K2PdTe2 in Immm | PET-OMat-S (machine-learned potential) | atomic volume: 33.5 Å^3/atom
VF2Cl2 in P2/c, at 4.5 GPa | optPBE-vdW | atomic volume: 16.5 Å^3/atom
In2B2O4SeS in Cm | DFT-PBEsol (remark: without LO-TO splitting) | maximum zone-center phonon frequency (no LO-TO splitting): 1448 cm⁻¹
Sc4TiVPd6 in C2/m | DFT-PBEsol | Poisson's ratio (Voigt–Reuss–Hill average): 0.398 | polycrystalline longitudinal sound velocity: 4.701 km s⁻¹ | isotropic aggregate V_S: 1.933 km s⁻¹ | Debye temperature from elastic constants: 255.3 K
Zr3S2Se3Te in P3m1 | r2SCAN+rVV10 | C33: 36.93 GPa | C44: 10.52 GPa | Poisson's ratio (Voigt–Reuss–Hill average): 0.224
In2GeI4 in C2/m | BEEF-vdW (remark: doubtful: it includes the strain energy of another functional's geometry) | E_form: -0.57 eV/atom
Hf2NbInC in P4/mmm | PET-OMat-S (machine-learned potential) | atomic volume: 17.9 Å^3/atom
TiAu2 in I4/mmm | PBEsol+DMFT | max. long-lived d moment (PM state): 0.414 Bohr magnetons | highest instantaneous on-site magnetic moment of the d electrons: 1.687 Bohr magnetons | mass enhancement m*/m: 1.474
Mg4InGaBi2N8 in Pm | DFT-r2SCAN | hole conductivity effective mass (directional harmonic mean): 0.375 m₀
CsNa2Au3 in P4/mmm | rSCAN | average DOS within approximately ±0.2 eV of the Fermi level: 0.194 states/eV per atom
CsLi2AsBr6 in R-3 | DFT-r2SCAN | static relative permittivity: 11.2
Y3ZnIn2 in P4/mmm | SG4 | average DOS within approximately ±0.4 eV of the Fermi level: 0.613 states/eV per atom